DFT results

We ran PBEsol on a single Cu adatom at a B-type step on Cu(111) with Mn in every other edge site (remark: the added element's arrangement is assumed) and found that its energy at the step's foot relative to the terrace is -0.654 eV.

When a lone Ru adatom at a step of Mo(110) whose edge runs along a close-packed row is calculated with PBEsol, the energy at the step's foot relative to the terrace is -0.336 eV.

When a single Rh adatom at a B-type step on Rh(111) with Sn in every other edge site is calculated with RPBE (remark: the adatom is metastable, as it's lower once it enters or rearranges the surface; the added element's arrangement is assumed), the energy at the step's foot relative to the terrace is -0.750 eV.

When a single Ir adatom at an Mg-substituted A-type step of Ir(111), with every second edge atom replaced by Mg is calculated with RPBE (remark: the adatom is metastable, as it's lower once it enters or rearranges the surface; the added element's arrangement is assumed), the energy at the step's foot relative to the terrace is -1.207 eV.

We ran PBEsol on a single Ru adatom at a B step (with a triangular microfacet) of Ru(0001), with Mn in every third edge site (remark: functionals disagree on its spin; the added element's arrangement is assumed) and found that its energy at the step's foot relative to the terrace is -0.605 eV.

We ran r2SCAN+rVV10 on a single W atom adsorbed at an A-type, square-microfaceted step of Al(111) (remark: the adatom is metastable, as it's lower once it enters or rearranges the surface) and found that its energy at the step's foot relative to the terrace is -1.892 eV.